An In atom (neighbours O at 2.03, 2.12, 2.20, 2.22 and 2.25 Å; nearest metal Zn at 3.14 Å; 2.03 Å from the defect) at an O vacancy holding one H (charge 0; as H on metal; the missing O was bonded to 2 In, 1 Ga and 1 Zn; nearest metals In at 2.0 Å, In at 2.0 Å, In at 2.6 Å, In at 3.3 Å and Ga at 3.5 Å) in amorphous indium gallium zinc oxide with an atomic ratio of In:Ga:Zn = 5:1:3 was studied in LAK on r2SCAN geometries (remark: a learned potential made the glass; the structure isn't a minimum in HSE06; it may ionize in a larger cell; this form is never the stable one in HSE06), where its s contribution to the local spin moment in the PAW sphere equals 0.032 electrons, its p-projected spin density integrated over the atomic PAW sphere equals 0.028 electrons and its local d spin magnetization in the PAW sphere equals 0.009 electrons. water attack on SiH(SiH$_{3}$)$_{2}$-H (a cluster analogue of silicon) with Si–H bond rupture in aqueous media (adduct-free direct route in pure H₂O, 2 explicit waters in addition to the reactants) was studied in ωB97M-V/C-PCM//B3LYP-D4 (remark: this method missed its lab check), where its overall free-energy barrier ΔG‡ (25 °C, largest climb from the reactants or any earlier minimum) equals 151.7 kJ mol⁻¹ and its per-bond log10 TST rate (rate in s⁻¹) in water alone at T = 25 °C equals -13.8. Within ωB97M-V//r2SCAN+rVV10, an inhibitor layer of trichloro(propyl)silane (bound by Si(nPr)Cl3 + H* → SiC3H7Cl2* + HCl) on methylated a-SiO$_{2}$ representing SiOCH, with surface densities of 2.8 nm⁻² for Si-CH$_{3}$ and 1.4 nm⁻² for OH (1.45 nm² periodic slab model) (remark: r2SCAN+rVV10 missed its lab check on layers' densities and losses; another form might fill its gaps; one patch of a glass that a learned potential made; the slab may have a lower form; this layer may not form) is found to have a saturation coverage, until sites run out or further molecules gain over 0.6 eV less than the first of 0.7 molecules per nm². Within r2SCAN+rVV10 with PBEsol's Born charges and ε∞, Ruddlesden-Popper Ba2TiO4 ((001) film at +2% biaxial strain, space group Cmcm, the ideal Ruddlesden-Popper cell's axes a ≤ b, single domain at 0 K and fixed strain) (remark: this method missed its lab check) is found to have an effective out-of-plane k value over ±1 MV/cm of 18.2, an induced polarization along the film normal at E = 1 MV/cm of 1.53 μC/cm² and an out-of-plane W$_{st}$ at 1 MV/cm of 0.76 J/cm³. Within transition-state theory on r2SCAN+rVV10, the reaction Zr(NMe2)4 → ZrC8H24N4(H)* (in which the surface's O-H bond parts, with what it took from the surface in brackets; Zr(NMe2)4 = tetrakis(dimethylamido)zirconium) on amorphous HfO$_{2}$ with 6.7 OH per 100 Å² of surface (surface cell area 1.19 nm², p = 10 Pa) (remark: this method missed its lab check on sticking probabilities; from a constrained structure, not a true saddle; one patch of a glass that a learned potential made; the product can fall back, so it assumes a further step that takes 1 s; with estimated vibrations) is found to have a log10 of the site-normalised net rate (s⁻¹) at 150 °C, parallel reactions not considered of 4.2, a log10 of the site-normalised net rate (s⁻¹) at 250 °C, parallel reactions not considered of 4.1, a log10 of the site-normalised net rate (s⁻¹) at 350 °C, parallel reactions not considered of 2.2 and a log10 of the site-normalised net rate (s⁻¹) at 450 °C, parallel reactions not considered of -0.9. gaseous ZrBr4⁻ (doublet, anion of: zirconium tetrabromide) was studied in ωB97X-D3(BJ), where its zirconium–bromine distance (centre to ligand) equals 2.559 Å, its min ∠Br-Zr-Br equals 102 deg and its θ$_{max}$(Br–Zr–Br) equals 124 deg. Within HISS, the O-centered Hf₂O dangling bond near the monolayer WSe$_{2}$–amorphous HfO$_{2}$ interface after H addition (z = 1.6 Å into amorphous HfO$_{2}$, with z = 0 at interface 1) (remark: one site in one model; a lower structure may be missing; not checked against measurements) is found to have a passivation reaction energy (negative if exothermic) exchanging atoms with H2 molecules (Fermi level at mid-gap of monolayer WSe2) of -1.16 eV. Within r2SCAN meta-GGA, W_Ga + F near the interface of amorphous Al$_{2}$O$_{3}$ on amorphous InGaZnO$_{4}$ (z = 6.7 Å into amorphous InGaZnO$_{4}$, with z = 0 at interface 1) (remark: one site in one model; includes a wider rearrangement of the stack; not checked against measurements) is found to have an energy to release F to an interstitial site 6.3 Å into amorphous InGaZnO$_{4}$, Fermi level at the VBM of amorphous InGaZnO$_{4}$ of -0.29 eV, an E$_{b}$(F) referenced to F interstitial 6.3 Å inside a-InGaZnO$_{4}$, bound > 0, E$_{F}$ = midgap of a-InGaZnO$_{4}$ of 0.49 eV and an E$_{b}$(F) referenced to F interstitial 6.3 Å inside a-InGaZnO$_{4}$, bound > 0, E$_{F}$ = E$_{C}$ of a-InGaZnO$_{4}$ of 0.49 eV. Within ωB97M-V//ωB97X-D3(BJ), the gas-phase dissociation Se2⁻ → Se⁻ + Se (parent molecule: diselenium) (remark: not checked against measurements) is found to have a D(0 K) of 3.12 eV. Within r2SCAN + T-matrix and Boltzmann transport, Mn$_\text{Mg}$ in MgO (charge q = 0, 2S = 5, n$_{def}$ = 1×10²⁰ cm⁻³, T = 300 K, BTE-RTA) (remark: this method missed its lab check; leaves out scattering by the defect's spin or reorientation) is found to have a frequency at which the cumulative κ$_{L}$ reaches 50% of its total of 6.5 THz and a Λ$_{ph}$ at 50% cumulative κ$_{ph}$ of 29 nm. Within r2SCAN molecular dynamics, one impact of a neutral 25 eV He atom on bare W(100) slab (incident along the normal, on a line that passes 0.35 Å from W 1.5 Å below the top and 1.87 Å from W 3.1 Å below the top, slab at 0 K, depths below the host's highest atom, negative above it) (remark: one trajectory, not a mean) is found to have a projectile–nearest-atom separation at 11.1 fs of 1.03 Å, a projectile–nearest-atom separation at 13.3 fs of 1.44 Å, a projectile–nearest-atom separation at 18.5 fs of 1.46 Å, a projectile–nearest-atom separation at 22.6 fs of 2.48 Å, a projectile–nearest-atom separation at 26.5 fs of 3.03 Å and a projectile–nearest-atom separation at 30.5 fs of 3.96 Å. The etch step F2(g) → F (on a further H) + F (on a further Si), with the surface's Si-H parted, which frees HF (the first reaction of F2 near the Si-H end group's bond of (*Si)3SiH) on Si(111):H with one H per top Si (in-plane supercell area: 1.15 nm2) was studied in rev-vdW-DF2//r2SCAN+rVV10 (remark: not checked against measurements), where its ΔE from the separated reactants to the product equals -6.53 eV. Cl$_\text{P}$ in zincblende BP in F$\bar{4}$3m, no. 216 (in the q = +2 charge state) was studied in HSE06 hybrid DFT (remark: from a small supercell, whose images affect the defect strongly), where its chlorine–boron distance for the 4 closest boron neighbors equals 2.16 Å and its k$_{stretch}$(Cl–B) for the 4 nearest B atoms equals -2.0 eV/Å². Al-doped rutile TiO$_{2}$ with 2 Al replacing Ti and 1 O vacancy per 16 formula units (energetically preferred among sampled configurations, (110) thin film coherent with MoO$_{2}$, C2 structure, axes a ≤ b of the rutile parent cell) was studied in PBEsol on r2SCAN+rVV10 geometries (remark: not checked against measurements; the rutile cell can't hold a distortion that may lower it; for one orientation of the dopants), where its average aluminum Born charge along a equals 3.67 e, its mean Born charge of aluminum in the b direction equals 3.67 e, its average c-axis Born charge of aluminum equals 3.59 e, its average titanium Born charge along a equals 5.07 e, its mean Born charge of titanium in the b direction equals 5.07 e and its average c-axis Born charge of titanium equals 7.03 e. Within transition-state theory on optB88-vdW//r2SCAN+rVV10, MoO2Cl2 adsorbed on a full inhibitor layer of butylphosphonic acid (bound by BuPO3H2 + OH* → PC4H10O3* + H2O; 4.5 per nm²) on hydroxylated monoclinic ZrO2(-111), with 4.5 bridging OH per nm² (1.33 nm² cell) (remark: not checked against measurements; the reference layer relaxed to a lower form; with estimated vibrations) is found to have a log10 of the molecular desorption rate constant in s⁻¹ at 250 °C of 11.5 and a log10 of the molecular desorption rate constant in s⁻¹ at 400 °C of 12.6. Within HSE06 ΔSCF on r2SCAN+rVV10 geometries, an N atom (bonded to H and 2 C) of gaseous dimethylamine (HNMe2) (isolated molecule) is found to have a N 1s XPS binding energy on the vacuum scale with single-line experimental calibration of 404.88 eV and a XPS chemical shift of N 1s vs. N bonded to 3 H in NH$_{3}$(g) of -0.64 eV. Within rev-vdW-DF2//r2SCAN+rVV10, the reaction ethanedithiol → C2H5S2* + H* (by S-H scission, on the surface's metal atoms; ethanedithiol = 1,2-ethanedithiol) on bare TiN(100) slab (1.16 nm² periodic slab model) (remark: r2SCAN+rVV10 missed its lab check on barriers; a structure isn't fully relaxed) is found to have an E$_{TS}$ relative to the separated reactants of -0.47 eV. Within DLPNO-CCSD(T)/CBS//B3LYP-D4 plus ωB97M-V/SMD solvation, the aqueous reaction H3PO4 + H6O9Si3 (SMILES O[Si]1(O)O[Si](O)(O)O[Si](O)(O)O1) → Si(OH)2(OP(O)(OH)2)(OSi(OH)2(OSi(OH)3)) (1 M undissociated species in pure water, implicit solvent only) (remark: checked against only a few measurements) is found to have a free-energy change ΔG from reactants to products at 25 °C of 8.6 kJ mol⁻¹. LuNi$_{4}$P$_{2}$ in P4$_{2}$/mnm, no. 136 (r2SCAN-relaxed structure) was studied in PBEsol + Boltzmann transport with a constant mean free path (remark: the same calculation in r2SCAN missed its lab check), where its ordinary Hall coefficient for B ∥ a and ω$_{cτ}$ ≪ 1 at 295 K (R$_{H}$ < 0 for electrons) equals 1.03 ×10⁻¹⁰ m³/C, its ordinary part of the weak-field Hall coefficient at 295 K for H//c (R$_{H}$ < 0 if electron-like) equals 5.89 ×10⁻¹⁰ m³/C and its ordinary Hall coefficient R$_{0}$ in the weak-field limit at 295 K, averaged over directions (negative for electron-like carriers) equals 2.65 ×10⁻¹⁰ m³/C. Within r2SCAN ΔSCF on r2SCAN+rVV10 geometries, a surface Ga atom (bonded to 4 O, and to N of the adsorbate; 0.8 Å below the adsorbate-free surface's top heavy atom) beside intact adsorbed Ti(NMe2)4 on a-InGaZnO$_{4}$ functionalized with OH at 6.9 groups/nm² (adsorption density 0.86 nm⁻²) (remark: its lab check passed, but had no case like this; one small patch, and a learned potential made the glass; the surface is metastable, as it has a lower form; its calibration, in a metal, may not carry over) is found to have a Ga 2p3/2 binding energy (referenced to the vacuum level of the adsorbate-free surface, calibrated to one measured line) of 1121.67 eV. free-standing 2H-WS$_{2}$ monolayer with Zr at the W site was studied in HSE06 hybrid DFT (remark: a lower bound, as the guest's own compounds aren't counted; not checked against measurements), where its neutral defect formation energy under W-rich conditions, with μ_Zr referenced to hcp Zr equals -0.39 eV and its neutral defect formation energy under S-rich conditions, with μ_Zr referenced to hcp Zr equals -3.13 eV. Within harmonic transition-state theory on r2SCAN+rVV10//rev-vdW-DF2, the elementary step *Zn(C$_{2}$H$_{5}$)$_{2}$ + *MoF$_{5}$ → *Zn(C$_{2}$H$_{5}$)$_{2}$F + *MoF$_{4}$ on the Mo(110) surface (remark: the same calculation in rev-vdW-DF2 missed its lab check on barriers; a bond is so stretched that an adsorbate may be little more than its pieces; no saddle, as the path falls straight to the products) is found to have a log₁₀(k_−1/s⁻¹), reverse step, per site with θ = 1 for each reacting adsorbate, T = 300 °C of 8.3. The reaction Hf(OiPr)4 → Hf(OiPr)3* + OiPr* (Hf(OiPr)4 = tetraisopropoxohafnium) on bare ruthenium(0001) (surface cell area 1.57 nm², p = 10 Pa) was studied in transition-state theory on optB88-vdW//r2SCAN+rVV10 (remark: r2SCAN+rVV10 missed its lab check on sticking probabilities; the saddle may be that of another motion), where its log10[k(250 °C)/s⁻¹] for the adsorbed precursor state reacting equals 7.8. Within ωB97M-V//ωB97X-D3(BJ), the gas-phase dissociation Pt(acac)⁺ → Pt + acac⁺ (rearranged) (acac: acetylacetonato) (remark: not checked against measurements; a ground state's spin is unsure) is found to have a D(0 K) of 4.02 eV.